Calculated properties

1. In-Ga-O in the amorphous phase (In:Ga at. ratio 3:1), Ga atom (with a share of the trapped electrons; neighbours O at 1.89, 1.91, 2.05 and 2.10 Å; nearest metal In at 3.05 Å; 1.62 Å from the defect) at an O vacancy (charge 0; the missing O was bonded to 3 In and 1 Ga; nearest metals Ga at 1.6 Å, In at 2.0 Å, In at 2.3 Å, In at 2.7 Å and Ga at 3.4 Å): DFT-r2SCAN (remark: such values missed their lab check; a learned potential made the glass; it may ionize in a larger cell) quadrupole coupling C_Q of ⁷¹Ga -15.8 MHz, field-gradient asymmetry η 0.32
2. non-crystalline In–Ga–Zn oxide with [In]:[Ga]:[Zn] = 2:1:3, Ga atom (bonded to 5 O; 2.84 Å from the defect) at an O vacancy holding one H (charge -1; as H on metal; the missing O was bonded to 1 In and 2 Zn; nearest metals Zn at 1.2 Å, In at 1.8 Å, Zn at 2.0 Å, Zn at 3.2 Å and Zn at 3.3 Å): HSE06 on r2SCAN geometries (remark: such values missed their lab check; a learned potential made the glass; it may ionize in a larger cell; metals trap two of the electrons, and in HSE06 such forms are almost never as stable as charge +1) quadrupole coupling C_Q of ⁷¹Ga 13.2 MHz
3. Ga-Zn-O in the amorphous phase (Ga:Zn at. ratio 5:1), Ga atom (bonded to 4 O at 1.79 to 1.88 Å) (the higher in coupling of 2 such), undefected host, quenched structure no. 8: r2SCAN with semicore states (remark: such values missed their lab check; a learned potential made the glass) quadrupole coupling C_Q of ⁷¹Ga -20.3 MHz
4. non-crystalline In–Ga–Zn oxide with [In]:[Ga]:[Zn] = 1:3:6, Ga atom (bonded to 4 O at 1.82 to 1.89 Å) (the lower in coupling of 2 such), undefected host, quenched structure no. 7: r2SCAN with semicore states (remark: such values missed their lab check; a learned potential made the glass) quadrupole coupling C_Q of ⁷¹Ga 13.7 MHz
5. Ga2O3 with an amorphous structure, Ga atom (bonded to 4 O at 1.79 to 1.89 Å) (the lower in coupling of 2 such), undefected host, quenched structure no. 6: LAK on r2SCAN geometries (remark: such values missed their lab check; a learned potential made the glass) quadrupole coupling C_Q of ⁷¹Ga -18.7 MHz
6. amorphous Ga-Zn oxide (Ga:Zn = 2:1), Ga atom (bonded to 5 O; 2.38 Å from the defect) at interstitial H (charge +1; as a hydroxyl; nearest metals Ga at 2.4 Å, Ga at 2.5 Å, Zn at 2.5 Å, Ga at 2.6 Å and Ga at 3.4 Å): DFT-r2SCAN (remark: such values missed their lab check; a learned potential made the glass; includes a lasting rearrangement of the glass) quadrupole coupling C_Q of ⁷¹Ga 11.7 MHz, field-gradient asymmetry η 0.85
7. non-crystalline In–Ga–Zn oxide with [In]:[Ga]:[Zn] = 2:3:1, Ga atom (bonded to 4 O; 3.84 Å from the defect) at an O vacancy with one H 3.4 Å away (charge -1; as H on metal; the missing O was bonded to 2 In, 1 Ga and 1 Zn; the metals nearest to the vacant site are In at 1.5 Å, In at 1.8 Å, In at 2.6 Å, In at 2.8 Å and Ga at 3.4 Å): HSE06 on r2SCAN geometries (remark: such values missed their lab check; a learned potential made the glass; metals trap two of the electrons, and in HSE06 such forms are almost never as stable as charge +1) quadrupole coupling C_Q of ⁷¹Ga 20.0 MHz
8. In-Ga-O in the amorphous phase (In:Ga at. ratio 1:2), Ga atom (bonded to 5 O; to 4 O without the defect; 3.01 Å from the defect) at an O vacancy holding two H (charge 0; as two H on metals; the missing O was bonded to 3 Ga; nearest metals Ga at 1.9 Å, Ga at 2.3 Å, Ga at 2.7 Å, Ga at 3.0 Å and Ga at 3.3 Å): LAK on r2SCAN geometries (remark: such values missed their lab check; a learned potential made the glass; includes a lasting rearrangement of the glass) quadrupole coupling C_Q of ⁷¹Ga 31.2 MHz
9. Ga-Zn-O in the amorphous phase (Ga:Zn at. ratio 1:1), Ga atom (with a share of the trapped electrons; neighbours O at 1.89, 1.92 and 1.96 Å; nearest metal Ga at 2.63 Å; 1.49 Å from the defect) at an O vacancy (charge 0; the missing O was bonded to 2 Ga and 1 Zn; nearest metals Ga at 1.5 Å, Ga at 1.6 Å, Zn at 2.3 Å, Zn at 3.3 Å and Ga at 3.6 Å): DFT-r2SCAN (remark: such values missed their lab check; a learned potential made the glass) quadrupole coupling C_Q of ⁷¹Ga -20.7 MHz, field-gradient asymmetry η 0.67
10. non-crystalline In–Ga–Zn oxide with [In]:[Ga]:[Zn] = 5:1:3, Ga atom (bonded to 4 O; 2.38 Å from the defect) at interstitial H (charge +1; as a hydroxyl; nearest metals Zn at 2.4 Å, Ga at 2.4 Å, In at 2.4 Å, In at 2.5 Å and Zn at 2.6 Å): HSE06 on r2SCAN geometries (remark: such values missed their lab check; a learned potential made the glass) quadrupole coupling C_Q of ⁷¹Ga -8.4 MHz
11. non-crystalline In–Ga–Zn oxide with [In]:[Ga]:[Zn] = 1:4:1, Ga atom (bonded to 4 O; 3.84 Å from the defect) at interstitial H (charge +1; as a hydroxyl; nearest metals Zn at 2.4 Å, In at 2.7 Å, In at 2.8 Å, Zn at 2.9 Å and Ga at 3.2 Å): LAK on r2SCAN geometries (remark: such values missed their lab check; a learned potential made the glass) quadrupole coupling C_Q of ⁷¹Ga 12.9 MHz
12. amorphous In-Ga oxide (In:Ga = 2:1), Ga atom (bonded to 5 O at 1.92 to 2.13 Å), defect-free, quenched sample 7: r2SCAN with semicore states (remark: such values missed their lab check; a learned potential made the glass) quadrupole coupling C_Q of ⁷¹Ga 23.9 MHz
13. In-Ga-O in the amorphous phase (In:Ga at. ratio 1:1), Ga atom (bonded to 4 O; to 5 O without the defect; 2.38 Å from the defect) at an O vacancy holding two H (charge 0; as two H on metals; the missing O was bonded to 3 In and 1 Ga; nearest metals In at 1.9 Å, In at 2.1 Å, Ga at 2.4 Å, In at 2.5 Å and In at 3.9 Å): LAK on r2SCAN geometries (remark: such values missed their lab check; a learned potential made the glass) quadrupole coupling C_Q of ⁷¹Ga 26.9 MHz
14. In-Ga-O in the amorphous phase (In:Ga at. ratio 1:5), Ga atom (bonded to 4 O; 3.86 Å from the defect) at an O vacancy (charge 0; the missing O was bonded to 3 Ga; nearest metals Ga at 1.9 Å, Ga at 2.2 Å, Ga at 2.4 Å, Ga at 2.6 Å and Ga at 3.9 Å): LAK on r2SCAN geometries (remark: such values missed their lab check; a learned potential made the glass) quadrupole coupling C_Q of ⁷¹Ga 21.0 MHz
15. amorphous In-Ga-Zn oxide (In:Ga:Zn = 1:2:1), Ga atom (bonded to 4 O at 1.84 to 1.91 Å), defect-free, quenched sample 5: r2SCAN with semicore states (remark: such values missed their lab check; a learned potential made the glass) quadrupole coupling C_Q of ⁷¹Ga 26.4 MHz
16. non-crystalline In–Ga–Zn oxide with [In]:[Ga]:[Zn] = 4:1:1, Ga atom (bonded to 4 O; 3.21 Å from the defect) at an O vacancy (charge 0; the missing O was bonded to 2 In, 1 Ga and 1 Zn; nearest metals Zn at 1.7 Å, Ga at 2.0 Å, In at 2.4 Å, In at 2.6 Å and Ga at 3.2 Å): HSE06 on r2SCAN geometries (remark: such values missed their lab check; a learned potential made the glass) quadrupole coupling C_Q of ⁷¹Ga 16.1 MHz
17. Ga-Zn-O in the amorphous phase (Ga:Zn at. ratio 1:2), Ga atom (bonded to 4 O; 3.14 Å from the defect) at an O vacancy (charge +2; the missing O was bonded to 4 Zn; nearest metals Zn at 2.2 Å, Zn at 2.6 Å, Zn at 2.8 Å, Ga at 3.1 Å and Zn at 3.3 Å): LAK on r2SCAN geometries (remark: such values missed their lab check; a learned potential made the glass; includes a lasting rearrangement of the glass) quadrupole coupling C_Q of ⁷¹Ga 17.9 MHz
18. non-crystalline In–Ga–Zn oxide with [In]:[Ga]:[Zn] = 3:1:1, Ga atom (bonded to 4 O; 2.73 Å from the defect) at interstitial H (charge +1; as a hydroxyl; nearest metals In at 2.6 Å, In at 2.6 Å, In at 2.6 Å, Ga at 2.7 Å and In at 2.8 Å): LAK on r2SCAN geometries (remark: such values missed their lab check; a learned potential made the glass; includes a lasting rearrangement of the glass) quadrupole coupling C_Q of ⁷¹Ga 24.7 MHz
19. amorphous In-Ga-Zn oxide (In:Ga:Zn = 1:3:2), Ga atom (bonded to 4 O; 3.55 Å from the defect) (the lower in coupling of 2 such) at interstitial H (charge +1; as a hydroxyl; nearest metals Zn at 2.4 Å, In at 2.5 Å, Zn at 2.6 Å, Ga at 2.8 Å and Zn at 3.5 Å): HSE06 on r2SCAN geometries (remark: such values missed their lab check; a learned potential made the glass; the sign means little, as η is near 1) quadrupole coupling C_Q of ⁷¹Ga 5.8 MHz
20. non-crystalline In–Ga–Zn oxide with [In]:[Ga]:[Zn] = 1:1:2, Ga atom (bonded to 4 O; 3.26 Å from the defect) at an O vacancy holding one H (charge -1; as H on metal; the missing O was bonded to 1 Ga and 2 Zn; nearest metals Zn at 1.6 Å, Ga at 1.7 Å, Zn at 2.1 Å, Zn at 3.2 Å and Ga at 3.3 Å): HSE06 on r2SCAN geometries (remark: such values missed their lab check; a learned potential made the glass; it may ionize in a larger cell; metals trap two of the electrons, and in HSE06 such forms are almost never as stable as charge +1; the sign means little, as η is near 1) quadrupole coupling C_Q of ⁷¹Ga 8.3 MHz
21. amorphous In-Ga-Zn oxide (In:Ga:Zn = 2:1:2), Ga atom (bonded to 4 O; 2.72 Å from the defect) at interstitial H (charge -1; as a hydroxyl; nearest metals In at 2.6 Å, In at 2.7 Å, Ga at 2.7 Å, In at 2.8 Å and In at 3.0 Å): DFT-r2SCAN (remark: such values missed their lab check; a learned potential made the glass; it may ionize in a larger cell; metals trap two of the electrons, and in HSE06 such forms are almost never as stable as charge +1; includes a lasting rearrangement of the glass) quadrupole coupling C_Q of ⁷¹Ga 32.6 MHz, field-gradient asymmetry η 0.28
22. InGaZnO4 with an amorphous structure, Ga atom (neighbours O at 1.86, 1.90 and 1.90 Å; H at 1.54 Å; nearest metal Ga at 3.16 Å; 1.54 Å from the defect) at an O vacancy with one H 2.3 Å away (charge -1; as H on metal; the missing O was bonded to 1 In and 2 Ga; the metals nearest to the vacant site are Ga at 1.5 Å, Zn at 1.6 Å, Zn at 2.3 Å, Ga at 2.5 Å and Ga at 3.0 Å): LAK on r2SCAN geometries (remark: such values missed their lab check; a learned potential made the glass; metals trap two of the electrons, and in HSE06 such forms are almost never as stable as charge +1) quadrupole coupling C_Q of ⁷¹Ga -27.1 MHz, field-gradient asymmetry η 0.35
23. amorphous In-Ga-Zn oxide (In:Ga:Zn = 3:1:2), Ga atom (bonded to 4 O; 2.35 Å from the defect) at two interstitial H from a split H2 (charge 0; as one H on metal and a hydroxyl; the metals nearest to either H are Zn at 1.6 Å, Zn at 1.9 Å, Ga at 2.3 Å, Zn at 2.5 Å and In at 2.7 Å): DFT-r2SCAN (remark: such values missed their lab check; a learned potential made the glass; includes a lasting rearrangement of the glass) quadrupole coupling C_Q of ⁷¹Ga -22.4 MHz, field-gradient asymmetry η 0.35